DFT results

Task: estimate the DFT-r2SCAN result for ScPtCu2 (I4/mmm).
Answer: magnetic moment 0.00 μB per atom